gallium monoarsenide, S–N defect pair (SAs–NAs), charge 0, spin 1/2, about Cs symmetry, nucleus: As with 4 Ga at 2.44 to 2.55 Å, 2.55 Å from the atom with the most spin, mean of 2 alike
functional: DFT-HSE06
remark: this charge is never the stable one; probably depends on the cell's size; the isotropic part lacks core polarization; in a test radical the isotropic part was over 25% off the all-electron value
Fermi contact hyperfine constant of ⁷⁵As: 175 MHz
⁷⁵As anisotropic HFCC (A∥ − A_iso)/2: 13.9 MHz